First-principles data

harmonic transition-state theory on RPBE//rev-vdW-DF2 gives the surface reaction CH$_{3}$N(CH$_{2}$)NH$_{2}$_ads → CH$_{3}$N(CH)NH$_{2}$_ads + H_ads on single-crystal Co(0001) a log10(k$_{f}$/s⁻¹) at 200 °C of 8.1, a log10(k$_{f}$/s⁻¹) at 300 °C of 9.0, a log10(k$_{f}$/s⁻¹) at 400 °C of 9.7 and a lg(k$_{rev}$/s⁻¹) at 300 °C, site-normalised, unit coverages of 7.8.
transition-state theory on rev-vdW-DF2//r2SCAN+rVV10 predicts that the reaction SiH3(NiPr2) → SiH2(NiPr2)* + H* (SiH3(NiPr2) = (diisopropylamino)silane) at a full inhibitor layer of (dimethylamino)trimethylsilane (bound by SiMe3(NMe2) → SiC5H14N* + ½ H2; 2.0 per nm²), less one molecule per cell, on clean W(110) surface (surface cell area 1.48 nm², p = 10 Pa) (remark: not checked against measurements; assumes that the H is carried off; with estimated vibrations) has a log10 of the net turnover frequency in s⁻¹ at 150 °C, neglecting competing reactions of 4.3, a log10 of the net turnover frequency in s⁻¹ at 250 °C, neglecting competing reactions of 4.3 and a log10 of the net turnover frequency in s⁻¹ at 350 °C, neglecting competing reactions of 4.3.
r2SCAN meta-GGA predicts that La$_{2}$O$_{3}$ (space group P$\bar{3}$m1, trigonal) (A-type structure, in tension along [10-10], other stresses relaxed) has a ρv² of the slowest elastic wave at 22.5% elongation of 8.6 GPa.
HSE06 hybrid DFT gives an adatom of Cl on free-standing monolayer InSe (remark: not checked against measurements) a zero-charge defect formation energy, Cl$_{2}$ gas reservoir of 0.05 eV.